Relaxed structures from a DFT study of SiH3N(CH3)2 adsorbed on Ru/Si-terminated CsCl-type RuSi(110) precovered with 12.3 O per nm²

They can include metastable forms and reference structures, such as a clean host or a free molecule. Learned potentials proposed many of the starting structures, and made any amorphous part.

A slab (O12Ru32Si32), relaxed in rev-vdW-DF2 with the first 32 atoms held:
76
Lattice="10.1525 0 0 -3.3842 9.5719 0 0 0 22.5" pbc="T T F"
Ru 0.846 1.196 6
Si 3.384 1.196 6
Ru 5.922 1.196 6
Si 8.46 1.196 6
Si 0 3.59 6
Ru 2.538 3.59 6
Si 5.076 3.59 6
Ru 7.614 3.59 6
Ru -0.846 5.982 6
Si 1.692 5.982 6
Ru 4.23 5.982 6
Si 6.768 5.982 6
Si -1.692 8.375 6
Ru 0.846 8.375 6
Si 3.384 8.375 6
Ru 5.922 8.375 6
Si 0 0 8.072
Ru 2.538 0 8.072
Si 5.076 0 8.072
Ru 7.614 0 8.072
Ru -0.846 2.393 8.072
Si 1.692 2.393 8.072
Ru 4.23 2.393 8.072
Si 6.768 2.393 8.072
Si -1.692 4.786 8.072
Ru 0.846 4.786 8.072
Si 3.384 4.786 8.072
Ru 5.922 4.786 8.072
Ru -2.538 7.179 8.072
Si 0 7.179 8.072
Ru 2.538 7.179 8.072
Si 5.076 7.179 8.072
Ru 0.822 1.189 10.012
Ru 2.514 3.582 10.012
Ru 4.207 5.975 10.013
Ru 5.899 8.368 10.013
Ru 5.909 1.122 10.082
Si 8.504 1.202 10.108
Si 3.417 1.283 10.134
Ru 7.601 3.515 10.083
Si 0.043 3.595 10.108
Si 5.109 3.677 10.134
Ru -0.859 5.908 10.083
Si 1.736 5.988 10.108
Si 6.801 6.068 10.134
Ru 0.833 8.301 10.083
Si 3.428 8.382 10.108
Si -1.659 8.462 10.134
Ru 7.728 0.084 12.106
Ru 2.62 0.225 12.053
Ru -0.732 2.476 12.105
Ru 4.312 2.618 12.053
Ru 0.96 4.869 12.105
Ru 6.004 5.011 12.054
Ru 2.651 7.262 12.105
Ru -2.456 7.404 12.053
Si 5.476 0.682 12.653
Si 7.169 3.074 12.654
Si -1.292 5.466 12.652
Si 0.4 7.859 12.651
O 9.338 0.719 13.152
O 0.878 3.112 13.151
O 2.569 5.505 13.151
O 4.261 7.898 13.152
O 6.361 1.887 13.593
Si 2.239 2.203 13.556
O 8.052 4.281 13.593
Si 3.93 4.595 13.556
O -0.407 6.672 13.591
Si 5.622 6.988 13.555
O 1.285 9.065 13.592
Si -2.837 9.382 13.555
O 1.497 0.92 14.431
O 3.189 3.313 14.433
O 4.88 5.706 14.432
O 6.573 8.099 14.431

A slab (O12Ru32Si32), relaxed in rev-vdW-DF2 with the first 32 atoms held:
76
Lattice="10.1525 0 0 -3.3842 9.5719 0 0 0 22.5" pbc="T T F"
Ru 0.846 1.196 6
Si 3.384 1.196 6
Ru 5.922 1.196 6
Si 8.46 1.196 6
Si 0 3.59 6
Ru 2.538 3.59 6
Si 5.076 3.59 6
Ru 7.614 3.59 6
Ru -0.846 5.982 6
Si 1.692 5.982 6
Ru 4.23 5.982 6
Si 6.768 5.982 6
Si -1.692 8.375 6
Ru 0.846 8.375 6
Si 3.384 8.375 6
Ru 5.922 8.375 6
Si 0 0 8.072
Ru 2.538 0 8.072
Si 5.076 0 8.072
Ru 7.614 0 8.072
Ru -0.846 2.393 8.072
Si 1.692 2.393 8.072
Ru 4.23 2.393 8.072
Si 6.768 2.393 8.072
Si -1.692 4.786 8.072
Ru 0.846 4.786 8.072
Si 3.384 4.786 8.072
Ru 5.922 4.786 8.072
Ru -2.538 7.179 8.072
Si 0 7.179 8.072
Ru 2.538 7.179 8.072
Si 5.076 7.179 8.072
Ru 0.826 1.186 10.015
Ru 2.513 3.577 10.009
Ru 4.21 5.972 10.015
Ru 5.897 8.363 10.009
Ru 5.904 1.142 10.093
Si 8.508 1.2 10.104
Si 3.425 1.279 10.139
Ru 7.61 3.52 10.082
Si 0.049 3.602 10.108
Ru -0.865 5.928 10.093
Si 1.739 5.986 10.104
Si 6.809 6.066 10.14
Ru 0.842 8.306 10.082
Si 3.434 8.388 10.108
Si 5.125 3.667 10.151
Si -1.644 8.452 10.151
Ru 4.278 2.608 12.048
Ru -2.489 7.394 12.049
Ru 7.743 0.091 12.104
Ru 2.582 0.246 12.074
Ru -0.73 2.487 12.101
Ru 0.974 4.877 12.104
Ru 5.966 5.031 12.075
Ru 2.655 7.273 12.101
Si 5.494 0.718 12.632
Si 7.175 3.106 12.627
Si -1.274 5.503 12.631
Si 0.407 7.892 12.626
O 9.346 0.727 13.143
O 2.578 5.513 13.142
O 0.864 3.145 13.169
O 4.248 7.93 13.168
O 6.382 1.914 13.569
Si 2.136 2.109 13.567
O 8.021 4.345 13.561
Si 4.021 4.731 13.559
O -0.388 6.701 13.568
Si 5.521 6.895 13.567
O 1.253 9.131 13.56
Si -2.747 9.517 13.559
O 3.319 3.239 14.135
O 6.702 8.025 14.135
O 1.342 1.045 14.657
O 4.726 5.831 14.657

A slab (O12Ru32Si32), relaxed in rev-vdW-DF2 with the first 32 atoms held:
76
Lattice="10.1525 0 0 -3.3842 9.5719 0 0 0 22.5" pbc="T T F"
Ru 0.846 1.196 6
Si 3.384 1.196 6
Ru 5.922 1.196 6
Si 8.46 1.196 6
Si 0 3.59 6
Ru 2.538 3.59 6
Si 5.076 3.59 6
Ru 7.614 3.59 6
Ru -0.846 5.982 6
Si 1.692 5.982 6
Ru 4.23 5.982 6
Si 6.768 5.982 6
Si -1.692 8.375 6
Ru 0.846 8.375 6
Si 3.384 8.375 6
Ru 5.922 8.375 6
Si 0 0 8.072
Ru 2.538 0 8.072
Si 5.076 0 8.072
Ru 7.614 0 8.072
Ru -0.846 2.393 8.072
Si 1.692 2.393 8.072
Ru 4.23 2.393 8.072
Si 6.768 2.393 8.072
Si -1.692 4.786 8.072
Ru 0.846 4.786 8.072
Si 3.384 4.786 8.072
Ru 5.922 4.786 8.072
Ru -2.538 7.179 8.072
Si 0 7.179 8.072
Ru 2.538 7.179 8.072
Si 5.076 7.179 8.072
Ru 0.83 1.2 10.013
Ru 5.945 1.202 10.01
Ru 2.521 3.597 10.02
Ru -0.857 5.948 10.035
Ru 4.213 5.992 10.023
Ru 0.832 8.339 10.045
Ru 5.918 8.383 10.047
Si 3.402 1.25 10.11
Si 8.491 1.201 10.108
Si 0.056 3.576 10.103
Ru 7.64 3.606 10.068
Si 1.71 5.985 10.142
Si 3.405 8.391 10.131
Si 5.064 3.624 10.165
Si 6.747 6.068 10.172
Si -1.706 8.398 10.226
Ru 7.622 0.105 12.1
Ru 2.635 0.164 12.089
Ru -0.837 2.444 12.073
Ru 4.308 2.387 12.133
Ru 0.773 4.845 12.099
Ru 5.955 4.807 12.051
Ru 2.553 7.262 12.094
Si 8.362 4.754 12.232
Ru -2.346 7.105 12.15
Si 6.711 2.504 12.843
Si 0.283 7.775 12.822
Si 5.241 0.415 13.095
O 9.341 0.671 13.054
O 0.801 3.071 13.095
O 2.479 5.445 13.052
O 4.26 7.86 13.056
Si 5.629 6.947 13.239
Si 3.74 4.392 13.454
O -0.578 6.571 13.506
Si -2.767 9.447 13.466
O 7.696 3.715 13.57
Si 2.138 2.174 13.661
O 1.41 8.567 13.892
O 6.519 1.187 13.955
O 4.919 5.544 14.003
O 6.692 7.993 14.106
O 1.327 0.973 14.553
O 2.945 3.372 14.552

A slab (C2H9NO12Ru32Si33), relaxed in rev-vdW-DF2 with the first 32 atoms held:
89
Lattice="10.1525 0 0 -3.3842 9.5719 0 0 0 25" pbc="T T F"
Ru 0.846 1.196 6
Si 3.384 1.196 6
Ru 5.922 1.196 6
Si 8.46 1.196 6
Si 0 3.59 6
Ru 2.538 3.59 6
Si 5.076 3.59 6
Ru 7.614 3.59 6
Ru -0.846 5.982 6
Si 1.692 5.982 6
Ru 4.23 5.982 6
Si 6.768 5.982 6
Si -1.692 8.375 6
Ru 0.846 8.375 6
Si 3.384 8.375 6
Ru 5.922 8.375 6
Si 0 0 8.072
Ru 2.538 0 8.072
Si 5.076 0 8.072
Ru 7.614 0 8.072
Ru -0.846 2.393 8.072
Si 1.692 2.393 8.072
Ru 4.23 2.393 8.072
Si 6.768 2.393 8.072
Si -1.692 4.786 8.072
Ru 0.846 4.786 8.072
Si 3.384 4.786 8.072
Ru 5.922 4.786 8.072
Ru -2.538 7.179 8.072
Si 0 7.179 8.072
Ru 2.538 7.179 8.072
Si 5.076 7.179 8.072
Ru 0.855 1.194 10.033
Ru 5.904 1.197 10.038
Ru 2.541 3.588 10.048
Ru 0.845 8.379 10.028
Ru 5.909 8.39 10.042
Si 8.474 1.156 10.094
Si 0.049 3.562 10.067
Si 5.011 3.59 10.098
Ru 7.653 3.564 10.123
Ru -0.827 5.982 10.117
Ru 4.209 5.98 10.051
Si 6.708 6.048 10.053
Si 3.333 1.2 10.229
Si 1.733 5.975 10.154
Si -1.714 8.441 10.213
Si 3.391 8.339 10.312
Ru 5.971 4.777 12.012
Ru -0.74 2.36 12.068
Ru 0.829 4.733 12.118
Ru 7.549 7.189 12.081
Si 1.736 9.552 12.052
Ru 7.578 0.283 12.172
Ru 4.378 2.317 12.174
Ru 2.17 7.14 12.22
Ru -0.689 9.423 12.183
Si 6.905 2.532 12.355
Si -0.238 7.046 12.396
Si 8.476 4.708 12.505
O 0.931 2.922 13.05
O 5.872 6.504 13.007
O 9.364 0.681 13.165
O 4.507 4.092 13.202
O 2.169 5.471 13.497
O 3.743 8.111 13.462
Si 2.307 2.126 13.612
O 7.629 3.613 13.56
O -1.044 5.933 13.552
Si -3.04 9.121 13.613
Si 4.955 7.248 14.147
O 1.611 0.629 14.168
Si 3.413 4.714 14.241
H 4.958 1.372 14.746
O 2.771 3.276 14.821
O 6.121 8.289 14.758
O 4.244 5.966 14.991
H 0.334 8.594 15.107
H 6.334 0.616 15.58
C 5.384 1.154 15.758
H 1.843 8.074 15.903
C 0.882 8.592 16.073
H 5.608 2.119 16.234
N 4.494 0.365 16.573
H 0.294 8.003 16.793
H 2.004 1.326 17.096
Si 3.36 1.076 17.684
H 3.946 2.369 18.135
H 3.185 0.126 18.821

A slab (C2H9NO12Ru32Si33), relaxed in rev-vdW-DF2 with the first 32 atoms held:
89
Lattice="10.1525 0 0 -3.3842 9.5719 0 0 0 25" pbc="T T F"
Ru 0.846 1.196 6
Si 3.384 1.196 6
Ru 5.922 1.196 6
Si 8.46 1.196 6
Si 0 3.59 6
Ru 2.538 3.59 6
Si 5.076 3.59 6
Ru 7.614 3.59 6
Ru -0.846 5.982 6
Si 1.692 5.982 6
Ru 4.23 5.982 6
Si 6.768 5.982 6
Si -1.692 8.375 6
Ru 0.846 8.375 6
Si 3.384 8.375 6
Ru 5.922 8.375 6
Si 0 0 8.072
Ru 2.538 0 8.072
Si 5.076 0 8.072
Ru 7.614 0 8.072
Ru -0.846 2.393 8.072
Si 1.692 2.393 8.072
Ru 4.23 2.393 8.072
Si 6.768 2.393 8.072
Si -1.692 4.786 8.072
Ru 0.846 4.786 8.072
Si 3.384 4.786 8.072
Ru 5.922 4.786 8.072
Ru -2.538 7.179 8.072
Si 0 7.179 8.072
Ru 2.538 7.179 8.072
Si 5.076 7.179 8.072
Ru 0.854 1.194 10.033
Ru 5.902 1.193 10.036
Ru 2.542 3.588 10.048
Ru 0.842 8.377 10.029
Ru 5.908 8.391 10.043
Si 8.474 1.157 10.095
Si 0.049 3.562 10.067
Si 5.012 3.591 10.1
Ru 7.651 3.562 10.12
Ru -0.827 5.979 10.122
Ru 4.209 5.98 10.051
Si 6.708 6.05 10.053
Si 3.334 1.202 10.229
Si 1.733 5.976 10.153
Si -1.714 8.443 10.213
Si 3.392 8.342 10.311
Ru 5.974 4.78 12.013
Ru -0.737 2.364 12.067
Ru 0.834 4.735 12.117
Ru 7.551 7.192 12.08
Si 1.737 9.557 12.054
Ru 7.577 0.289 12.173
Ru 4.384 2.321 12.173
Ru 2.175 7.143 12.219
Ru -0.689 9.428 12.183
Si 6.911 2.539 12.366
Si -0.231 7.054 12.388
Si -1.669 4.721 12.499
O 0.934 2.925 13.049
O 5.873 6.508 13.006
O 9.366 0.685 13.165
O 4.523 4.086 13.216
O 2.182 5.47 13.486
O -1.035 5.944 13.548
O 3.745 8.114 13.462
Si 2.311 2.131 13.613
O 7.643 3.626 13.559
Si -3.039 9.126 13.613
Si 4.957 7.252 14.147
O 1.613 0.633 14.168
Si 3.42 4.714 14.242
H 4.806 1.159 14.834
O 2.771 3.281 14.822
O 6.124 8.292 14.757
O 4.245 5.971 14.991
H 0.117 8.417 15.079
H 6.177 0.318 15.592
C 5.247 0.871 15.821
H 1.618 7.793 15.811
C 0.68 8.333 16.034
H 5.509 1.8 16.348
N 4.351 0.06 16.613
H 0.083 7.72 16.725
H 1.952 1.249 17.105
Si 3.229 0.777 17.733
H 3.918 1.944 18.352
H -0.5 9.308 18.743

A slab (C2H9NO12Ru32Si33), relaxed in rev-vdW-DF2 with the first 32 atoms held:
89
Lattice="10.1525 0 0 -3.3842 9.5719 0 0 0 25" pbc="T T F"
Ru 0.846 1.196 6
Si 3.384 1.196 6
Ru 5.922 1.196 6
Si 8.46 1.196 6
Si 0 3.59 6
Ru 2.538 3.59 6
Si 5.076 3.59 6
Ru 7.614 3.59 6
Ru -0.846 5.982 6
Si 1.692 5.982 6
Ru 4.23 5.982 6
Si 6.768 5.982 6
Si -1.692 8.375 6
Ru 0.846 8.375 6
Si 3.384 8.375 6
Ru 5.922 8.375 6
Si 0 0 8.072
Ru 2.538 0 8.072
Si 5.076 0 8.072
Ru 7.614 0 8.072
Ru -0.846 2.393 8.072
Si 1.692 2.393 8.072
Ru 4.23 2.393 8.072
Si 6.768 2.393 8.072
Si -1.692 4.786 8.072
Ru 0.846 4.786 8.072
Si 3.384 4.786 8.072
Ru 5.922 4.786 8.072
Ru -2.538 7.179 8.072
Si 0 7.179 8.072
Ru 2.538 7.179 8.072
Si 5.076 7.179 8.072
Ru 2.536 3.607 10.03
Ru 4.217 5.999 10.038
Ru 5.915 8.388 10.031
Ru 0.853 1.206 10.05
Ru 5.926 1.169 10.099
Si 8.479 1.167 10.078
Si 0.034 3.577 10.088
Si 5.045 3.586 10.085
Ru 7.64 3.642 10.08
Ru -0.814 6.02 10.057
Si 6.718 6.004 10.148
Si 3.397 8.337 10.098
Ru 0.855 8.377 10.052
Si 3.329 1.183 10.192
Si 1.735 5.965 10.154
Si -1.74 8.414 10.183
Ru 4.22 2.378 12.108
Ru 9.266 2.372 12.061
Ru 0.779 4.796 12.082
Ru 5.837 4.771 12.111
Ru 7.563 7.107 12.067
Ru 4.209 9.566 12.067
Ru 2.324 7.285 12.19
Ru -0.694 9.393 12.181
Si -0.259 6.99 12.275
Si 5.083 0.106 12.457
Si 8.137 4.502 12.635
Si 6.638 2.236 12.74
O 0.787 2.977 13.035
O 9.287 0.601 13.065
O 4.169 4.181 13.059
O 4.122 7.805 13.063
Si -2.921 9.195 13.264
Si 2.186 2.166 13.513
O -1.13 5.709 13.453
O 2.084 5.655 13.495
Si 5.329 6.731 13.522
O 6.032 0.946 13.716
O 7.551 3.284 13.755
O 1.514 0.688 14.131
O 6.519 7.852 14.101
Si 3.244 4.804 14.363
O 2.67 3.221 14.725
O 4.51 5.924 14.753
H 2.466 7.904 15.249
H 0.511 5.713 15.493
H 0.836 4.038 16.007
C 1.034 5.093 16.232
N 2.51 5.339 16.152
Si 2.833 7.127 16.452
H 4.207 7.341 16.962
H 2.936 3.492 17.11
H 4.279 4.68 17.143
C 3.192 4.552 17.228
H 0.672 5.332 17.242
H 1.875 7.434 17.561
H 2.86 4.9 18.22

A slab (C2H9NO12Ru32Si33), relaxed in rev-vdW-DF2 with the first 32 atoms held:
89
Lattice="10.1525 0 0 -3.3842 9.5719 0 0 0 25" pbc="T T F"
Ru 0.846 1.196 6
Si 3.384 1.196 6
Ru 5.922 1.196 6
Si 8.46 1.196 6
Si 0 3.59 6
Ru 2.538 3.59 6
Si 5.076 3.59 6
Ru 7.614 3.59 6
Ru -0.846 5.982 6
Si 1.692 5.982 6
Ru 4.23 5.982 6
Si 6.768 5.982 6
Si -1.692 8.375 6
Ru 0.846 8.375 6
Si 3.384 8.375 6
Ru 5.922 8.375 6
Si 0 0 8.072
Ru 2.538 0 8.072
Si 5.076 0 8.072
Ru 7.614 0 8.072
Ru -0.846 2.393 8.072
Si 1.692 2.393 8.072
Ru 4.23 2.393 8.072
Si 6.768 2.393 8.072
Si -1.692 4.786 8.072
Ru 0.846 4.786 8.072
Si 3.384 4.786 8.072
Ru 5.922 4.786 8.072
Ru -2.538 7.179 8.072
Si 0 7.179 8.072
Ru 2.538 7.179 8.072
Si 5.076 7.179 8.072
Ru 0.846 1.226 10.006
Ru 2.542 3.602 10.017
Ru 4.199 5.987 9.976
Si 6.729 5.97 10.016
Ru 5.925 8.405 9.998
Ru 5.947 1.205 10.096
Si 8.446 1.163 10.098
Si -0.02 3.525 10.135
Ru 7.642 3.575 10.059
Si 1.682 5.933 10.114
Ru -0.803 5.993 10.07
Si 3.37 8.313 10.114
Ru 0.869 8.393 10.094
Si 3.342 1.163 10.196
Si 5.023 3.532 10.25
Si -1.718 8.321 10.186
Ru 5.918 4.95 12.002
Ru 9.223 2.176 12.103
Ru 4.129 2.272 12.139
Ru 0.79 4.625 12.098
Ru 2.496 7.005 12.114
Ru 7.431 7.014 12.054
Ru 4.2 9.342 12.111
Ru -1.002 9.523 12.076
Si 1.115 8.84 12.717
Si 6.271 1.629 12.756
Si -0.605 6.446 12.832
Si 7.865 4.048 12.872
O 9.238 0.42 13.146
O 2.495 5.223 13.07
O 0.704 2.884 13.208
O 4.095 7.667 13.207
Si 3.973 4.441 13.363
Si -3.105 8.853 13.472
O 5.386 0.404 13.66
O 7.299 2.624 13.721
Si 5.398 6.682 13.731
O 0.37 7.568 13.687
O -1.173 5.057 13.754
O 1.474 0.438 14.14
Si 1.804 2.075 14.072
O 3.221 2.93 14.158
O 4.561 5.48 14.61
O 6.272 7.857 14.63
H -0.744 2.999 15.446
H 1.175 5.071 15.366
H 9.644 1.24 15.651
N 1.27 2.422 15.879
C -0.218 2.231 16.025
Si 1.68 4.154 16.407
H 1.644 0.451 16.604
H 3.069 1.538 16.621
H 3.138 4.197 16.654
C 1.988 1.474 16.8
H -0.488 2.314 17.087
H 0.924 4.28 17.686
H 1.769 1.741 17.845

A slab (C2H9NO12Ru32Si33), relaxed in rev-vdW-DF2 with the first 32 atoms held:
89
Lattice="10.1525 0 0 -3.3842 9.5719 0 0 0 25" pbc="T T F"
Ru 0.846 1.196 6
Si 3.384 1.196 6
Ru 5.922 1.196 6
Si 8.46 1.196 6
Si 0 3.59 6
Ru 2.538 3.59 6
Si 5.076 3.59 6
Ru 7.614 3.59 6
Ru -0.846 5.982 6
Si 1.692 5.982 6
Ru 4.23 5.982 6
Si 6.768 5.982 6
Si -1.692 8.375 6
Ru 0.846 8.375 6
Si 3.384 8.375 6
Ru 5.922 8.375 6
Si 0 0 8.072
Ru 2.538 0 8.072
Si 5.076 0 8.072
Ru 7.614 0 8.072
Ru -0.846 2.393 8.072
Si 1.692 2.393 8.072
Ru 4.23 2.393 8.072
Si 6.768 2.393 8.072
Si -1.692 4.786 8.072
Ru 0.846 4.786 8.072
Si 3.384 4.786 8.072
Ru 5.922 4.786 8.072
Ru -2.538 7.179 8.072
Si 0 7.179 8.072
Ru 2.538 7.179 8.072
Si 5.076 7.179 8.072
Ru 0.849 1.226 9.998
Ru 2.538 3.619 10.006
Ru 4.234 5.995 10.017
Si -1.731 8.363 10.015
Ru 5.891 8.38 9.976
Si 8.447 1.134 10.114
Ru 5.946 1.214 10.094
Si -0.014 3.556 10.098
Ru 7.639 3.599 10.097
Si 1.673 5.918 10.135
Ru -0.819 5.968 10.059
Si 3.374 8.326 10.113
Ru 0.889 8.386 10.07
Si 3.359 1.143 10.185
Si 5.034 3.557 10.196
Si 6.716 5.926 10.25
Ru -2.54 7.345 12.002
Ru 9.277 2.163 12.111
Ru 4.075 2.344 12.075
Ru 0.762 4.569 12.102
Ru 5.822 4.666 12.139
Ru 2.482 7.019 12.098
Ru -1.028 9.408 12.053
Ru 4.189 9.398 12.113
Si 6.192 1.661 12.717
Si 7.964 4.022 12.756
Si 1.087 8.84 12.834
Si -0.594 6.441 12.873
O 0.777 2.814 13.148
O 4.188 7.616 13.068
O 9.171 0.488 13.207
O 2.397 5.278 13.207
Si 5.666 6.835 13.361
Si 1.971 1.675 13.472
O 5.447 0.39 13.687
O 7.079 2.797 13.66
O -1.16 5.016 13.721
Si -3.063 9.074 13.73
O 0.52 7.45 13.756
O 3.166 2.832 14.139
Si 3.494 4.47 14.074
O 4.912 5.322 14.158
O 1.197 0.677 14.628
O 6.252 7.872 14.61
H 2.944 7.472 15.391
H 0.97 5.476 15.456
H 1.143 3.704 15.608
N 2.96 4.816 15.88
C 1.466 4.672 16.014
Si 3.421 6.53 16.424
H 3.258 2.83 16.601
H 4.724 3.86 16.619
H 4.879 6.524 16.675
C 3.641 3.839 16.799
H 1.193 4.732 17.077
H 2.666 6.668 17.703
H 3.434 4.113 17.844

A slab (C2H9NO12Ru32Si33), relaxed in rev-vdW-DF2 with the first 32 atoms held:
89
Lattice="10.1525 0 0 -3.3842 9.5719 0 0 0 25" pbc="T T F"
Ru 0.846 1.196 6
Si 3.384 1.196 6
Ru 5.922 1.196 6
Si 8.46 1.196 6
Si 0 3.59 6
Ru 2.538 3.59 6
Si 5.076 3.59 6
Ru 7.614 3.59 6
Ru -0.846 5.982 6
Si 1.692 5.982 6
Ru 4.23 5.982 6
Si 6.768 5.982 6
Si -1.692 8.375 6
Ru 0.846 8.375 6
Si 3.384 8.375 6
Ru 5.922 8.375 6
Si 0 0 8.072
Ru 2.538 0 8.072
Si 5.076 0 8.072
Ru 7.614 0 8.072
Ru -0.846 2.393 8.072
Si 1.692 2.393 8.072
Ru 4.23 2.393 8.072
Si 6.768 2.393 8.072
Si -1.692 4.786 8.072
Ru 0.846 4.786 8.072
Si 3.384 4.786 8.072
Ru 5.922 4.786 8.072
Ru -2.538 7.179 8.072
Si 0 7.179 8.072
Ru 2.538 7.179 8.072
Si 5.076 7.179 8.072
Ru 0.85 1.223 10.012
Ru 2.542 3.614 10.015
Ru 4.235 6.01 10.008
Ru 5.924 8.4 10.015
Si 3.318 1.13 10.139
Ru 5.987 1.225 10.083
Si 8.474 1.151 10.105
Si 0.007 3.539 10.109
Si 5.024 3.52 10.149
Ru 7.66 3.626 10.092
Si 1.704 5.936 10.105
Si 6.705 5.916 10.136
Ru -0.782 6.012 10.082
Si 3.393 8.325 10.105
Ru 0.894 8.412 10.09
Si -1.747 8.312 10.15
Ru 9.261 2.248 12.104
Ru 4.015 2.275 12.074
Ru 0.794 4.651 12.103
Ru 5.739 4.672 12.05
Ru 2.496 7.027 12.103
Ru 7.392 7.063 12.069
Ru -1.015 9.45 12.052
Ru 4.175 9.433 12.099
Si 6.234 1.785 12.631
Si 7.927 4.164 12.637
Si -0.543 6.564 12.616
Si 1.182 8.955 12.617
O 9.193 0.522 13.142
O 0.708 2.927 13.17
O 2.427 5.308 13.155
O 4.089 7.709 13.17
O 0.295 7.738 13.545
O 5.391 0.546 13.573
Si 2.108 2.066 13.561
O 7.109 2.916 13.578
Si 3.65 4.202 13.55
O -1.4 5.344 13.573
Si 5.494 6.857 13.559
Si -3.124 8.994 13.553
O 1.426 0.584 14.142
O 4.821 5.366 14.141
O 2.846 3.174 14.659
O 6.223 7.965 14.657
H 3.05 6.619 15.732
H 1.298 4.946 15.816
H -1.37 7.734 16.117
H 0.424 9.447 16.081
H 2.716 8.287 16.273
H -0.325 5.399 16.405
N 1.098 6.949 16.443
C 2.52 7.227 16.488
C 0.752 5.545 16.566
Si -0.083 8.195 16.709
H 2.965 6.982 17.473
H 1.016 5.137 17.563
H -0.318 8.47 18.167

A slab (C2H9NO12Ru32Si33), relaxed in rev-vdW-DF2 with the first 32 atoms held:
89
Lattice="10.1525 0 0 -3.3842 9.5719 0 0 0 25" pbc="T T F"
Ru 0.846 1.196 6
Si 3.384 1.196 6
Ru 5.922 1.196 6
Si 8.46 1.196 6
Si 0 3.59 6
Ru 2.538 3.59 6
Si 5.076 3.59 6
Ru 7.614 3.59 6
Ru -0.846 5.982 6
Si 1.692 5.982 6
Ru 4.23 5.982 6
Si 6.768 5.982 6
Si -1.692 8.375 6
Ru 0.846 8.375 6
Si 3.384 8.375 6
Ru 5.922 8.375 6
Si 0 0 8.072
Ru 2.538 0 8.072
Si 5.076 0 8.072
Ru 7.614 0 8.072
Ru -0.846 2.393 8.072
Si 1.692 2.393 8.072
Ru 4.23 2.393 8.072
Si 6.768 2.393 8.072
Si -1.692 4.786 8.072
Ru 0.846 4.786 8.072
Si 3.384 4.786 8.072
Ru 5.922 4.786 8.072
Ru -2.538 7.179 8.072
Si 0 7.179 8.072
Ru 2.538 7.179 8.072
Si 5.076 7.179 8.072
Ru 0.828 1.186 10.016
Ru 2.512 3.577 10.007
Ru 4.21 5.971 10.013
Ru 5.896 8.362 10.009
Ru 5.903 1.144 10.093
Si 8.509 1.2 10.104
Si 3.42 1.277 10.141
Ru 7.612 3.521 10.081
Si 0.051 3.602 10.108
Si 5.127 3.666 10.147
Ru -0.864 5.928 10.093
Si 1.74 5.986 10.103
Si 6.812 6.065 10.137
Ru 0.842 8.307 10.081
Si 3.433 8.388 10.11
Si -1.644 8.455 10.153
Ru 4.272 2.616 12.043
Ru 7.739 0.091 12.104
Ru 2.588 0.237 12.083
Ru -0.731 2.489 12.1
Ru 0.976 4.882 12.101
Ru 5.966 5.029 12.072
Ru 2.656 7.272 12.105
Ru -2.49 7.393 12.051
Si 5.492 0.731 12.623
Si 7.174 3.107 12.634
Si -1.278 5.499 12.63
Si 0.411 7.879 12.628
O 9.347 0.726 13.137
O 0.864 3.149 13.164
O 2.582 5.514 13.15
O 4.247 7.93 13.175
Si 4.028 4.728 13.55
O 1.225 9.157 13.547
O 6.393 1.906 13.578
Si 2.134 2.11 13.563
O 8.04 4.332 13.571
O -0.373 6.68 13.574
Si 5.528 6.895 13.554
Si -2.743 9.521 13.557
O 3.317 3.239 14.14
O 6.702 8.028 14.14
O 1.322 1.064 14.661
O 4.736 5.828 14.655
H 2.062 5.827 15.795
H 3.535 7.761 15.851
H -1.042 8.194 16.049
H 3.857 0.579 16.267
H 0.368 5.995 16.323
H 2.883 9.355 16.334
N 1.506 7.764 16.401
C 1.398 6.322 16.525
C 2.857 8.277 16.55
Si 0.137 8.782 16.743
H 1.69 5.965 17.534
H 3.255 8.117 17.573
H -0.182 8.856 18.21

A slab (O12Ru32Si32), relaxed in rev-vdW-DF2 with the first 32 atoms held:
76
Lattice="10.1525 0 0 -3.3842 9.5719 0 0 0 25" pbc="T T F"
Ru 0.846 1.196 6
Si 3.384 1.196 6
Ru 5.922 1.196 6
Si 8.46 1.196 6
Si 0 3.59 6
Ru 2.538 3.59 6
Si 5.076 3.59 6
Ru 7.614 3.59 6
Ru -0.846 5.982 6
Si 1.692 5.982 6
Ru 4.23 5.982 6
Si 6.768 5.982 6
Si -1.692 8.375 6
Ru 0.846 8.375 6
Si 3.384 8.375 6
Ru 5.922 8.375 6
Si 0 0 8.072
Ru 2.538 0 8.072
Si 5.076 0 8.072
Ru 7.614 0 8.072
Ru -0.846 2.393 8.072
Si 1.692 2.393 8.072
Ru 4.23 2.393 8.072
Si 6.768 2.393 8.072
Si -1.692 4.786 8.072
Ru 0.846 4.786 8.072
Si 3.384 4.786 8.072
Ru 5.922 4.786 8.072
Ru -2.538 7.179 8.072
Si 0 7.179 8.072
Ru 2.538 7.179 8.072
Si 5.076 7.179 8.072
Ru 0.856 1.194 10.031
Ru 5.906 1.193 10.037
Ru 2.542 3.588 10.046
Ru 0.845 8.38 10.03
Ru 5.908 8.393 10.044
Si 8.475 1.159 10.093
Si 0.05 3.562 10.066
Si 5.011 3.591 10.096
Ru 7.653 3.563 10.122
Ru -0.825 5.98 10.118
Ru 4.208 5.983 10.052
Si 6.707 6.051 10.053
Si 3.334 1.2 10.231
Si 1.731 5.974 10.152
Si -1.713 8.444 10.213
Si 3.389 8.344 10.307
Ru 5.971 4.774 12.01
Ru -0.734 2.359 12.064
Ru 0.834 4.73 12.115
Ru 7.553 7.187 12.077
Si 1.736 9.557 12.069
Ru 7.58 0.281 12.172
Ru 4.387 2.318 12.168
Ru 2.178 7.14 12.219
Ru -0.688 9.426 12.183
Si 6.905 2.53 12.362
Si -0.231 7.052 12.395
Si 8.482 4.712 12.49
O 0.942 2.916 13.04
O 5.885 6.497 13.01
O 9.367 0.68 13.158
O 4.524 4.079 13.213
O 3.754 8.103 13.438
O 7.641 3.618 13.548
O 2.189 5.461 13.471
O -1.042 5.936 13.54
Si 2.318 2.121 13.616
Si -3.038 9.12 13.612
Si 4.959 7.244 14.143
O 1.611 0.627 14.164
Si 3.422 4.707 14.241
O 2.771 3.275 14.817
O 6.121 8.289 14.75
O 4.245 5.966 14.982
